Computed values

Cu1 Pt2 Y1 (I4/mmm, No. 139); DFT (r2SCAN); formation energy per atom -0.81 eV/atom
Cu3 O4 Zn1 (Pm-3m, No. 221); RPA@r2SCAN (remark: doubtful: it includes the strain energy of another functional's geometry); formation energy per atom -0.80 eV/atom
Co1 Mo3 Ta6 W2 (Immm, No. 71); DFT (r2SCAN); formation energy per atom -0.13 eV/atom
Cd1 S1 Se2 Zn2 (I-4m2, No. 119); DFT (LDA) (remark: doubtful: it includes the strain energy of another functional's geometry); formation energy per atom -0.62 eV/atom
Hf5Ru4Co (P4/mmm); r2SCAN+rVV10; formation energy per atom -0.74 eV/atom
Pd6Cu6InSn2 (C2/m); WC (remark: doubtful: it includes the strain energy of another functional's geometry); formation energy per atom -0.25 eV/atom
Pb2 Se1 Te1 (Pmmm, No. 47); rev-vdW-DF2; formation energy per atom -0.48 eV/atom
Ga1 La6 Sb2 (P-62m, No. 189); hybrid DFT (HSE06) (remark: doubtful: it includes the strain energy of another functional's geometry); formation energy per atom -0.85 eV/atom